{"formula": "Sr2PtAg2", "sg": "Cmcm", "xc": "DFT-r2SCAN", "density of states at the Fermi level with spin-orbit coupling [per eV per atom]": 0.39}
{"formula": "Au2MnGe", "sg": "Pmma", "xc": "DFT-r2SCAN", "Mn spin moment magnitude (with SOC) [μ_B]": 4.09}